{"formula": "amorphous ternary oxide containing indium and gallium in a mole ratio of 1 to 1", "case": "O atom (bonded to 2 In and 1 Ga; 3.77 Å from the defect) at an O vacancy (charge +2; the missing O was bonded to 2 In and 1 Ga; nearest metals In at 2.1 Å, In at 2.4 Å, Ga at 2.6 Å, Ga at 3.6 Å and In at 3.7 Å)", "xc": "LAK on r2SCAN geometries", "remark": "such values missed their lab check; a learned potential made the glass; includes a lasting rearrangement of the glass", "oxygen-17 quadrupolar coupling C_Q [MHz]": 5.31}
{"formula": "amorphous InGaZnO4 of low density (4.75 g/cm³)", "case": "O atom (bonded to 3 In; 3.38 Å from the defect) at an O vacancy holding one H (charge -1; as H on metal; the missing O was bonded to 2 In and 1 Zn; nearest metals In at 1.4 Å, In at 2.4 Å, Zn at 2.6 Å, Ga at 3.1 Å and In at 3.7 Å)", "xc": "LAK on r2SCAN geometries", "remark": "such values missed their lab check; a learned potential made the glass; metals trap two of the electrons, and in HSE06 such forms are almost never as stable as charge +1", "oxygen-17 quadrupolar coupling C_Q [MHz]": 5.27}
{"formula": "amorphous oxide with a metal composition of In:Ga:Zn = 2:1:1", "case": "O atom (bonded to 2 In and 2 Zn; 2.80 Å from the defect) at interstitial H (charge +1; as a hydroxyl; nearest metals Zn at 2.3 Å, Ga at 2.4 Å, Zn at 2.9 Å, Zn at 3.0 Å and In at 3.0 Å)", "xc": "HSE06 on r2SCAN geometries", "remark": "such values missed their lab check; a learned potential made the glass; the structure isn't a minimum in HSE06", "oxygen-17 quadrupolar coupling C_Q [MHz]": -1.95}
{"formula": "amorphous oxide with a metal composition of In:Ga:Zn = 1:2:1", "case": "O atom (bonded to 1 In, 1 Ga and 1 Zn; 3.28 Å from the defect) at an O vacancy holding one H (charge -1; as H on metal; the missing O was bonded to 1 In, 2 Ga and 1 Zn; nearest metals Ga at 1.8 Å, In at 2.0 Å, In at 2.2 Å, Zn at 2.5 Å and In at 3.2 Å)", "xc": "LAK on r2SCAN geometries", "remark": "such values missed their lab check; a learned potential made the glass; the structure isn't a minimum in HSE06; metals trap two of the electrons, and in HSE06 such forms are almost never as stable as charge +1", "oxygen-17 quadrupolar coupling C_Q [MHz]": 4.64}